Sc4Pd15In in P4/mmm by r2SCAN => lightness (L*) 81, CIE a* -3, CIELAB b* (+ yellow, − blue) -7, C* 8
CaIn2Sn2 in Cmcm by r2SCAN => lightness (L*) 91, CIE a* 1, CIELAB b* (+ yellow, − blue) 0.00, C* 1
ErAsSe in No. 62 by r2SCAN => lightness (L*) 73, CIE a* -2, CIELAB b* (+ yellow, − blue) 14, C* 14
BaCa4Ge3 in No. 123 by r2SCAN => lightness (L*) 69, CIE a* 1, CIELAB b* (+ yellow, − blue) -9, C* 9
PdSeS in No. 12 by r2SCAN => lightness (L*) 72, CIE a* -1, CIELAB b* (+ yellow, − blue) 4, C* 4
Y8BiAs3Te4 in R-3m by r²SCAN+rVV10 => lightness (L*) 59, CIE a* -1, CIELAB b* (+ yellow, − blue) -5, C* 5
Ta2MnRu in Fm-3m by r2SCAN => lightness (L*) 80, CIE a* -1, CIELAB b* (+ yellow, − blue) -2, C* 3
Li4CuZnGa2 in P-4m2 by r2SCAN => lightness (L*) 94, CIE a* -15, CIELAB b* (+ yellow, − blue) 55, C* 57
ScFePH in P4/nmm by r2SCAN => lightness (L*) 75, CIE a* -3, CIELAB b* (+ yellow, − blue) 11, C* 12
Mg8PtAu2 in No. 12 by r2SCAN => lightness (L*) 89, CIE a* -4, CIELAB b* (+ yellow, − blue) 0.00, C* 4
Sc2ZrGa3 in No. 65 by r2SCAN => lightness (L*) 81, CIE a* -1, CIELAB b* (+ yellow, − blue) 4, C* 4
EuIrAl4Si2 in P4/mmm by r2SCAN => lightness (L*) 75, CIE a* -1, CIELAB b* (+ yellow, − blue) 1, C* 1
RhP3 in Im-3 by r2SCAN => lightness (L*) 72, CIE a* 0.00, CIELAB b* (+ yellow, − blue) -4, C* 4
Zr4Ga3Ge in Pmm2 by r2SCAN => lightness (L*) 74, CIE a* 0.00, CIELAB b* (+ yellow, − blue) 3, C* 3
HfRh6Ga5 in No. 65 by r2SCAN => lightness (L*) 74, CIE a* 0.00, CIELAB b* (+ yellow, − blue) -1, C* 1
TaNb12Au3 in No. 47 by r2SCAN => lightness (L*) 84, CIE a* 0.00, CIELAB b* (+ yellow, − blue) 2, C* 2
ScMgGaAl in No. 47 by r2SCAN => lightness (L*) 82, CIE a* -1, CIELAB b* (+ yellow, − blue) -2, C* 2
CaZnIn4 in No. 63 by r2SCAN => lightness (L*) 89, CIE a* 1, CIELAB b* (+ yellow, − blue) 0.00, C* 1
Au6In in R-3 by r2SCAN => lightness (L*) 86, CIE a* 5, CIELAB b* (+ yellow, − blue) 15, C* 16
Zr2ZnGa in No. 11 by r2SCAN => lightness (L*) 71, CIE a* 1, CIELAB b* (+ yellow, − blue) 5, C* 5
Sc2Au3Zn in No. 164 by r2SCAN => lightness (L*) 75, CIE a* 8, CIELAB b* (+ yellow, − blue) 9, C* 12
Y2MgCo2 in No. 127 by r2SCAN => lightness (L*) 80, CIE a* 0.00, CIELAB b* (+ yellow, − blue) -3, C* 3
MnCrS4 in No. 12 by r²SCAN+rVV10 => lightness (L*) 65, CIE a* 2, CIELAB b* (+ yellow, − blue) -4, C* 4
LaCu5 in F-43m by r2SCAN => lightness (L*) 80, CIE a* -1, CIELAB b* (+ yellow, − blue) 6, C* 6
Ba2Au3SnSb4 in P-4m2 by r²SCAN+rVV10 => lightness (L*) 78, CIE a* 1, CIELAB b* (+ yellow, − blue) 1, C* 2
WCoP in No. 189 by r2SCAN => lightness (L*) 76, CIE a* -1, CIELAB b* (+ yellow, − blue) 2, C* 2
ThRuSi3 in No. 107 by r2SCAN => lightness (L*) 78, CIE a* 0.00, CIELAB b* (+ yellow, − blue) 2, C* 2
YAu2Si in No. 62 by r2SCAN => lightness (L*) 77, CIE a* -1, CIELAB b* (+ yellow, − blue) -1, C* 1
Sc2Hf2Zr5 in No. 12 by r2SCAN => lightness (L*) 78, CIE a* 3, CIELAB b* (+ yellow, − blue) 4, C* 5
Ca2Rh5SnSi2 in No. 127 by r2SCAN => lightness (L*) 78, CIE a* 1, CIELAB b* (+ yellow, − blue) 9, C* 9
YFe8Al4 in No. 139 by r2SCAN => lightness (L*) 82, CIE a* 1, CIELAB b* (+ yellow, − blue) 6, C* 6
Nb2VIn in No. 123 by r2SCAN => lightness (L*) 80, CIE a* 0.00, CIELAB b* (+ yellow, − blue) -2, C* 2